At the rev-vdW-DF2 level, the reaction Co(CH2CHCH2)(CO)3(g) + 2 SiH3N(CH3)2(g) → CoSi2(s) + 2 CH3NCH2(g) + 3/2 C2H2(g) + 3 CO(g) + 5 H2(g) (remark: this method missed its lab check, putting depositions too far uphill) shows an E_elec(products) − E_elec(reactants) of 7.14 eV, a ΔG at 200 °C with each gas at 1 bar of 0.88 eV, a ΔG at 300 °C with each gas at 1 bar of -0.22 eV and a ΔG at 400 °C with each gas at 1 bar of -1.33 eV. At the r2SCAN+rVV10//rev-vdW-DF2 level, the reaction 12/7 Ni2Si(s) + Ni(CH2CHCH2)Cp(g) → 1/7 Ni31Si12(s) + 11/2 C(s) + 5/2 CH4(g) (remark: this method missed its lab check, putting depositions too far uphill) shows an E_elec(products) − E_elec(reactants) of -4.67 eV, a ΔG at 200 °C with each gas at 1 bar of -5.41 eV, a ΔG at 300 °C with each gas at 1 bar of -5.55 eV and a ΔG at 400 °C with each gas at 1 bar of -5.68 eV. At the optB88-vdW//rev-vdW-DF2 level, the reaction 27/2 NiSi2(s) + Ni(dmap)2(g) → 1/2 Si3N4(s) + 29/2 NiSi(s) + SiO2(s) + 10 SiC(s) + 12 H2(g) (dmap: 1-dimethylamino-2-propoxide) (remark: this method missed its lab check, putting depositions too far uphill) shows an E_elec(products) − E_elec(reactants) of -14.07 eV, a ΔG at 200 °C with each gas at 1 bar of -22.19 eV, a ΔG at 300 °C with each gas at 1 bar of -23.32 eV and a ΔG at 400 °C with each gas at 1 bar of -24.49 eV. According to r2SCAN+rVV10//rev-vdW-DF2, the reaction Ru(EtCp)(dmpd)(g) + 4 H2(g) → Ru(s) + 7 C2H4(g) (dmpd: 2,4-dimethylpentadienyl) (remark: this method missed its lab check, putting depositions too far uphill) has an E_elec(products) − E_elec(reactants) of 2.52 eV, a ΔG at 200 °C with each gas at 1 bar of 0.45 eV, a ΔG at 300 °C with each gas at 1 bar of -0.05 eV and a ΔG at 400 °C with each gas at 1 bar of -0.52 eV. At the RPBE//rev-vdW-DF2 level, the reaction Mo(acac)3(g) + 9/2 CH3CH2OH(g) → Mo(s) + 21/2 CH3CHO(g) + 3/2 C2H4(g) (acac: acetylacetonate) (remark: this method missed its lab check, putting depositions too far uphill) shows an E_elec(products) − E_elec(reactants) of 5.03 eV, a ΔG at 200 °C with each gas at 1 bar of -1.41 eV, a ΔG at 300 °C with each gas at 1 bar of -2.56 eV and a ΔG at 400 °C with each gas at 1 bar of -3.70 eV. At the r2SCAN+rVV10//rev-vdW-DF2 level, the reaction Pt(CH3)2(cod)(g) + SiH4(g) → PtSi(s) + 2 CH2CHCCH(g) + 4 H2(g) + 2 CH3(g) (cod: 1,5-cyclooctadiene) (remark: this method missed its lab check, putting depositions too far uphill) shows an E_elec(products) − E_elec(reactants) of 7.37 eV, a ΔG at 200 °C with each gas at 1 bar of 1.93 eV, a ΔG at 300 °C with each gas at 1 bar of 0.98 eV and a ΔG at 400 °C with each gas at 1 bar of 0.03 eV. According to r2SCAN+rVV10//rev-vdW-DF2, the reaction MoO2Br2(g) + 5 SiH3N(CH3)2(g) → MoSi2(s) + 5 CH3NCH2(g) + SiBr2(g) + 2 SiO(g) + 10 H2(g) (remark: this method missed its lab check, putting depositions too far uphill) has an E_elec(products) − E_elec(reactants) of 10.37 eV, a ΔG at 200 °C with each gas at 1 bar of 1.87 eV, a ΔG at 300 °C with each gas at 1 bar of 0.36 eV and a ΔG at 400 °C with each gas at 1 bar of -1.16 eV. According to r2SCAN+rVV10//rev-vdW-DF2, the reaction 3 Rh(acac)(CO)2(g) + 8 SiH3Cl(g) → Rh3Si4(s) + 3 CH3CCH(g) + 4 SiCl2(g) + 3 CH2CO(g) + 6 CO(g) + 21/2 H2(g) + 3 H2O(g) (acac: acetylacetonate) (remark: this method missed its lab check, putting depositions too far uphill) has an E_elec(products) − E_elec(reactants) of 15.06 eV, a ΔG at 200 °C with each gas at 1 bar of 1.41 eV, a ΔG at 300 °C with each gas at 1 bar of -1.16 eV and a ΔG at 400 °C with each gas at 1 bar of -3.72 eV. According to rev-vdW-DF2, the reaction NbBr5(g) + 13/4 SiH3N(CH3)2(g) → NbSi2(s) + 5/4 SiBr4(g) + 13/4 CH3NCH2(g) + 13/2 H2(g) (remark: this method missed its lab check, putting depositions too far uphill) has an E_elec(products) − E_elec(reactants) of 2.71 eV, a ΔG at 200 °C with each gas at 1 bar of -1.83 eV, a ΔG at 300 °C with each gas at 1 bar of -2.61 eV and a ΔG at 400 °C with each gas at 1 bar of -3.41 eV. At the r2SCAN+rVV10//rev-vdW-DF2 level, the reaction 6 Al(CH3CH(CH2)CH3)3(g) + Ru(dmbd)(CO)3(g) → RuAl6(s) + dmbd(g) + 9 CH3CH(CH3)CH3(g) + 9 CH3C(CH2)CH3(g) + 3 CO(g) (dmbd: 2,3-dimethylbutadiene) (remark: this method missed its lab check, putting depositions too far uphill) shows an E_elec(products) − E_elec(reactants) of 0.78 eV, a ΔG at 200 °C with each gas at 1 bar of -10.58 eV, a ΔG at 300 °C with each gas at 1 bar of -12.79 eV and a ΔG at 400 °C with each gas at 1 bar of -14.98 eV. At the optB88-vdW//rev-vdW-DF2 level, the reaction Ir(acac)3(g) + 3/2 BH3(g) → Ir(s) + 3/2 BH2OC(CH3)(CHC(CH3)(O))(g) + 3/2 Hacac(g) (Hacac: acetylacetone (enol), acac: acetylacetonate) (remark: this method missed its lab check, putting depositions too far uphill) shows an E_elec(products) − E_elec(reactants) of -3.63 eV, a ΔG at 200 °C with each gas at 1 bar of -4.14 eV, a ΔG at 300 °C with each gas at 1 bar of -4.26 eV and a ΔG at 400 °C with each gas at 1 bar of -4.37 eV. According to optB88-vdW//rev-vdW-DF2, the reaction 5/4 Mo3Si(s) + MoF5(g) → 19/4 Mo(s) + 5/4 SiF4(g) (remark: this method missed its lab check, putting depositions too far uphill) has an E_elec(products) − E_elec(reactants) of -4.18 eV, a ΔG at 200 °C with each gas at 1 bar of -4.08 eV, a ΔG at 300 °C with each gas at 1 bar of -4.06 eV and a ΔG at 400 °C with each gas at 1 bar of -4.05 eV. According to r2SCAN+rVV10//rev-vdW-DF2, the reaction 5/2 [Al(CH3)2Cl]2(g) + 1/2 [RhCl3]2(g) + 3 H2(g) → RhAl(s) + 4 Al(CH3)Cl2(g) + 6 CH4(g) (remark: this method missed its lab check, putting depositions too far uphill) has an E_elec(products) − E_elec(reactants) of -7.66 eV, a ΔG at 200 °C with each gas at 1 bar of -9.87 eV, a ΔG at 300 °C with each gas at 1 bar of -10.38 eV and a ΔG at 400 °C with each gas at 1 bar of -10.87 eV. According to r2SCAN+rVV10//rev-vdW-DF2, the reaction TiBr4(g) + 11/6 (CH3)2NNH2(g) → TiN(s) + 11/6 CH3NCH2(g) + 1/6 N2(g) + 4 HBr(g) + 1/2 NH3(g) (remark: this method missed its lab check, putting depositions too far uphill) has an E_elec(products) − E_elec(reactants) of 1.95 eV, a ΔG at 200 °C with each gas at 1 bar of -1.13 eV, a ΔG at 300 °C with each gas at 1 bar of -1.64 eV and a ΔG at 400 °C with each gas at 1 bar of -2.15 eV. At the r2SCAN+rVV10//rev-vdW-DF2 level, the reaction Ti(CH3CH(CH3)O)4(g) + Al(CH3CH(CH2)CH3)3(g) → TiAl(s) + 47/16 CH3C(CH2)CH3(g) + 15/4 CH3CH(CH3)OH(g) + 1/4 CH3CHCH2(g) + 1/4 CO(g) (remark: this method missed its lab check, putting depositions too far uphill) shows an E_elec(products) − E_elec(reactants) of 6.58 eV, a ΔG at 200 °C with each gas at 1 bar of 2.44 eV, a ΔG at 300 °C with each gas at 1 bar of 1.63 eV and a ΔG at 400 °C with each gas at 1 bar of 0.84 eV. At the rev-vdW-DF2 level, the reaction Rh(C2H4)2(acac)(g) + 47/2 H2O2(g) → Rh(s) + 9 CO2(g) + 31 H2O(g) (acac: acetylacetonate) (remark: this method missed its lab check, putting depositions too far uphill) shows an E_elec(products) − E_elec(reactants) of -73.09 eV, a ΔG at 200 °C with each gas at 1 bar of -83.58 eV, a ΔG at 300 °C with each gas at 1 bar of -85.66 eV and a ΔG at 400 °C with each gas at 1 bar of -87.67 eV. According to rev-vdW-DF2, the reaction NiCp(NO)(g) + 2/3 Si3H8(g) → NiSi2(s) + CpH(g) + 13/6 H2(g) + NO(g) (remark: this method missed its lab check, putting depositions too far uphill) has an E_elec(products) − E_elec(reactants) of -0.52 eV, a ΔG at 200 °C with each gas at 1 bar of -1.93 eV, a ΔG at 300 °C with each gas at 1 bar of -2.21 eV and a ΔG at 400 °C with each gas at 1 bar of -2.48 eV. According to RPBE//rev-vdW-DF2, the reaction Cu(hfac)2(g) + 3 Al(CH3)3(g) → CuAl(s) + 2 Al(hfac)(CH3)2(g) + 5 CH3(g) (hfac: hexafluoroacetylacetonate) (remark: this method missed its lab check, putting depositions too far uphill) has an E_elec(products) − E_elec(reactants) of 3.56 eV, a ΔG at 200 °C with each gas at 1 bar of 1.40 eV, a ΔG at 300 °C with each gas at 1 bar of 1.03 eV and a ΔG at 400 °C with each gas at 1 bar of 0.65 eV. According to RPBE//rev-vdW-DF2, the reaction Ti(N(CH3)2)4(g) + 2/3 Si3H8(g) → TiSi2(s) + 4 CH3NCH2(g) + 14/3 H2(g) (remark: this method missed its lab check, putting depositions too far uphill) has an E_elec(products) − E_elec(reactants) of 3.85 eV, a ΔG at 200 °C with each gas at 1 bar of -1.17 eV, a ΔG at 300 °C with each gas at 1 bar of -2.06 eV and a ΔG at 400 °C with each gas at 1 bar of -2.95 eV. At the optB88-vdW//rev-vdW-DF2 level, IrSi(s) formation via IrF6(g) + 4/5 Si2H6(g) → IrSi(s) + 3/5 SiHF3(g) + 21/5 HF(g) (remark: this method missed its lab check, putting depositions too far uphill) shows an E_elec(products) − E_elec(reactants) of -9.54 eV, a ΔG at 200 °C with each gas at 1 bar of -11.23 eV, a ΔG at 300 °C with each gas at 1 bar of -11.62 eV and a ΔG at 400 °C with each gas at 1 bar of -12.02 eV. At the optB88-vdW//rev-vdW-DF2 level, the reaction 3/4 WSi2(s) + WO2Cl2(g) → SiO2(s) + 7/4 W(s) + 1/2 SiCl4(g) (remark: this method missed its lab check, putting depositions too far uphill) shows an E_elec(products) − E_elec(reactants) of -4.10 eV, a ΔG at 200 °C with each gas at 1 bar of -3.38 eV, a ΔG at 300 °C with each gas at 1 bar of -3.25 eV and a ΔG at 400 °C with each gas at 1 bar of -3.11 eV. According to RPBE//rev-vdW-DF2, the reaction Ru(C6H6)(chd)(g) + SiH3CH3(g) → RuSi(s) + 13/6 C6H6(g) + 7/2 H2(g) (chd: 1,3-cyclohexadiene) (remark: this method missed its lab check, putting depositions too far uphill) has an E_elec(products) − E_elec(reactants) of -1.70 eV, a ΔG at 200 °C with each gas at 1 bar of -4.21 eV, a ΔG at 300 °C with each gas at 1 bar of -4.64 eV and a ΔG at 400 °C with each gas at 1 bar of -5.08 eV. According to RPBE//rev-vdW-DF2, the reaction IrH(PF3)4(g) + 5 Al(CH3)3(g) + 13 H2(g) → IrAl(s) + 4 AlF3(g) + 15 CH4(g) + 4 PH3(g) (remark: this method missed its lab check, putting depositions too far uphill) has an E_elec(products) − E_elec(reactants) of -20.63 eV, a ΔG at 200 °C with each gas at 1 bar of -21.57 eV, a ΔG at 300 °C with each gas at 1 bar of -22.02 eV and a ΔG at 400 °C with each gas at 1 bar of -22.39 eV. According to rev-vdW-DF2, the reaction 10/3 RuAl(s) + Ru(CO)5(g) → 5/3 Al2O3(s) + 13/3 Ru(s) + 5 C(s) (remark: this method missed its lab check, putting depositions too far uphill) has an E_elec(products) − E_elec(reactants) of -15.84 eV, a ΔG at 200 °C with each gas at 1 bar of -13.68 eV, a ΔG at 300 °C with each gas at 1 bar of -13.25 eV and a ΔG at 400 °C with each gas at 1 bar of -12.81 eV. At the optB88-vdW//rev-vdW-DF2 level, the reaction Co(Me-amd)2(g) + SiH3CH3(g) → CoSi(s) + HMe-amd(g) + CH3NCNCH3(g) + C2H4(g) + 2 H2(g) (HMe-amd: N,N'-dimethylacetamidine, Me-amd: N,N'-dimethylacetamidinate) (remark: this method missed its lab check, putting depositions too far uphill) shows an E_elec(products) − E_elec(reactants) of 0.26 eV, a ΔG at 200 °C with each gas at 1 bar of -1.72 eV, a ΔG at 300 °C with each gas at 1 bar of -2.08 eV and a ΔG at 400 °C with each gas at 1 bar of -2.45 eV. At the RPBE//rev-vdW-DF2 level, the reaction Ni(PF3)4(g) + SiCl4(g) + 2 H2(g) → NiSi(s) + 4 PF3(g) + 4 HCl(g) (remark: this method missed its lab check, putting depositions too far uphill) shows an E_elec(products) − E_elec(reactants) of 3.27 eV, a ΔG at 200 °C with each gas at 1 bar of -0.03 eV, a ΔG at 300 °C with each gas at 1 bar of -0.66 eV and a ΔG at 400 °C with each gas at 1 bar of -1.28 eV. At the rev-vdW-DF2 level, the reaction 3/2 MoSi2(s) + MoO2Br2(g) → 1/2 Mo5Si3(s) + SiO2(s) + 1/2 SiBr4(g) (remark: this method missed its lab check, putting depositions too far uphill) shows an E_elec(products) − E_elec(reactants) of -4.03 eV, a ΔG at 200 °C with each gas at 1 bar of -3.36 eV, a ΔG at 300 °C with each gas at 1 bar of -3.23 eV and a ΔG at 400 °C with each gas at 1 bar of -3.11 eV. According to rev-vdW-DF2, the reaction Ti(C6H6)2(g) + 9/2 [AlH(CH3)2]2(g) → Al3Ti(s) + 6 Al(CH3)3(g) + 2 C6H6(g) + 9/2 H2(g) (remark: this method missed its lab check, putting depositions too far uphill) has an E_elec(products) − E_elec(reactants) of 1.41 eV, a ΔG at 200 °C with each gas at 1 bar of -3.52 eV, a ΔG at 300 °C with each gas at 1 bar of -4.48 eV and a ΔG at 400 °C with each gas at 1 bar of -5.43 eV. At the RPBE//rev-vdW-DF2 level, the reaction 31 Ni(CH2CHCH2)Cp(g) + 12 SiCl4(g) + 55 H2(g) → Ni31Si12(s) + 31 CpH(g) + 31 CH3CHCH2(g) + 48 HCl(g) (remark: this method missed its lab check, putting depositions too far uphill) shows an E_elec(products) − E_elec(reactants) of -20.81 eV, a ΔG at 200 °C with each gas at 1 bar of -31.84 eV, a ΔG at 300 °C with each gas at 1 bar of -35.18 eV and a ΔG at 400 °C with each gas at 1 bar of -38.28 eV. At the rev-vdW-DF2 level, the reaction 3 [Al(N(CH3)2)3]2(g) + 4 Ti(CH3)Cl3(g) → TiAl2(s) + 4 Al(N(CH3)2)2(CH3)(g) + 3 TiCl4(g) + 10 CH3NCH2(g) + 5 H2(g) (remark: this method missed its lab check, putting depositions too far uphill) shows an E_elec(products) − E_elec(reactants) of 18.56 eV, a ΔG at 200 °C with each gas at 1 bar of 5.04 eV, a ΔG at 300 °C with each gas at 1 bar of 2.62 eV and a ΔG at 400 °C with each gas at 1 bar of 0.20 eV.